Calculated properties

gaseous Ti(iPr)Cl3, name: trichloro(isopropyl)titanium | ωB97M-V without VV10//ωB97X-D3(BJ) | magnitude of the dipole moment: 2.56 D